Simulation summary

We ran PBE+D3(BJ) on a neutral In interstitial in In2PAs [R3m] (28-atom cell, from the pure elements) (remark: doubtful: it includes the strain energy of another functional's geometry) and found that its formation enthalpy is 2.1 eV.
We ran GGA-PBE on a 2D sheet of MoS$_{2}$ and found that its CBM depth below vacuum is 4.3 eV.